Computed values

## BiSc2SbTe6 [No. 8], neutral native Sc interstitial, 30-site supercell
DFT-LDA results
remark: doubtful
total magnetic moment per cell: 0.013 μ_B
largest single-site spin moment (m_max): 0.001 μ_B

## LaY2Ni4Zn2 [C2/m], (010) surface, 8.2 Å film
r²SCAN results
calculated bandgap energy: 0.0 eV